Simulation summary

crystal  space group  system  theory  remark  result
Ge3Si  P3m1  -1.5% uniaxial strain along [0001], other dimensions held  Tersoff (force field)  without LO-TO splitting  top zone-centre optical mode 440 1/cm
SiGe₅N₈  Pm, No. 6  -  DFT (LDA)  -  computed lowest direct bandgap 2.708 eV
vanadium monoselenide  Cmcm, No. 63  +3% biaxial strain in the (001) plane  MACE-MPA-0 (machine-learned potential)  doubtful: it relaxed to a cell whose proportions differ from the given one's by over 8%  E_strained − E_unstrained 7.458 meV/atom; direction-averaged in-plane stress σ_ip (positive for tension) 2.197 GPa
ZrMnSn₂  Pmm2, No. 25  spins alternating (100) planes  DFT-PBE  -  magnetization M 0.00 μB/atom
Sr₃FeWO₇  I4mm, No. 107  +1.8% shear strain between [001] and [110]  DFT-PBE  doubtful  N(E) within ~0.4 eV of E_F 0.311 states/eV per atom; spin polarisation in the vicinity of the Fermi level -47.13 %
Pt₂TiCu₉  P4/mmm, No. 123  on the lattice of Pt2NiCu9  optB86b-vdW  -  N(E) within ~0.4 eV of E_F 0.594 states/eV per atom
InSbSe₂Te  R3m, No. 160  -  PET-MAD-S 1.6+D3(BJ) (machine-learned potential)  -  volume 27.6 Å3/atom
Ge₇Si  P3m1, No. 156  -  DFT-r2SCAN  -  volume 22.5 Å3/atom